Calculated properties

* monoclinic In1 Na1 S2 (P2): DFT (r2SCAN) formation energy per atom -1.1 eV/atom
* BeSnF4 (P21/m): r2SCAN+rVV10 calculated offset of the lowest direct gap above the band gap E_g in a free-standing single layer 0.07 eV, monolayer ionization potential 6.94 eV, vacuum level difference across the freestanding monolayer 0.00 eV, calculated bulk-to-monolayer band-gap widening 0.37 eV, net sheet magnetisation of a free-standing layer 0 μB per nm²